Simulation summary

rhombohedral LiBiO$_2$ (space group No. 166) by GGA-PBE => ρ$_{calc}$ 7.457 g/cc, average distance from each atom to its closest neighbor 2.389 Å, cell parameter a 3.470 Å, c 15.88 Å, average of the 6 shortest interatomic distances from the Bi site 2.426 Å
monoclinic Ta$_3$NbSe$_{10}$ (space group No. 6) by GGA-PBEsol => ρ$_{calc}$ 5.459 g/cc, average distance from each atom to its closest neighbor 2.379 Å, cell parameter a 5.992 Å, lattice constant b 4.745 Å, c 15.25 Å, interaxial angle β in the conventional cell 90.04 °
tetragonal Sr$_4$Hf$_3$O$_{10}$ (space group No. 139) by GGA-PBE => ρ$_{calc}$ 6.894 g/cc, average distance from each atom to its closest neighbor 2.212 Å, cell parameter a 4.146 Å, c 29.32 Å, average of the 6 shortest interatomic distances from the Hf site 2.077 Å
cubic Ba$_2$LaSbO$_6$ (space group No. 225) by GGA-PBE => ρ$_{calc}$ 6.279 g/cc, average distance from each atom to its closest neighbor 2.267 Å, cell parameter a 8.741 Å, average of the 6 shortest interatomic distances from the La site 2.352 Å